Hg2MgZn5S4Te4 (P1)
functional: GGA-PBEsol
mean distance from Mg to its 4 nearest neighbours: 2.605 Å